DFT results

monoclinic K$_{2}$SiF$_{2}$Cl$_{4}$ (#12) by r²SCAN -> ε(0) 5.9
rhombohedral BaLa$_{2}$Ni (#160) by LAK (remark: doubtful: it includes the strain energy of another functional's geometry) -> E$_{f}$ -0.02 eV/atom